DFT results

compound & symmetry & case & functional & remark & volume [Å³ per atom] \\
\hline
Mo2CrS2Se4 & P3m1 & - & rVV10 & not the ground state; doubtful & 20.3 \\
SrTaN2 & R-3m & - & r²SCAN+D3(BJ) & - & 13.0 \\
PdNiGe & P4/nmm & - & rev-vdW-DF2 & - & 13.9 \\
Ba4La2AlInO2 & I4/mmm & - & r2SCAN meta-GGA & - & 30.3 \\
Y2CoPtC & P4/mmm & - & HSE06 hybrid DFT & - & 17.4 \\
ordered W0.5Mo0.5Se2 & Cm & at p = 2 GPa & PET-OMAD-S+D3(BJ) (machine-learned potential) & - & 18.2 \\
AlW4 & I4/m & - & r²SCAN+SOC & - & 15.6 \\
Hf2N2S & P-3m1 & +2.25% uniaxial strain along [0001] & DFT (PBEsol) & - & 14.2 \\